DFT results

Calculations on tetrakis(dimethylamido)titanium adsorbed on a-SiO2 with a surface OH coverage of 4.1 per nm² (1.45 nm² cell) with transition-state theory on ωB97M-V//r²SCAN+rVV10 (remark: not checked against measurements; one patch of a glass that a learned potential made; the slab has a lower form) yield an E_a(molecular desorption, 250 °C) in the Arrhenius rate law of 1.11 eV, a base-10 logarithm of the rate constant for desorption of the intact molecule in s⁻¹ at 150 °C of 7.1, a base-10 logarithm of the rate constant for desorption of the intact molecule in s⁻¹ at 250 °C of 9.6, a base-10 logarithm of the rate constant for desorption of the intact molecule in s⁻¹ at 350 °C of 11.3 and a base-10 logarithm of the rate constant for desorption of the intact molecule in s⁻¹ at 450 °C of 12.5.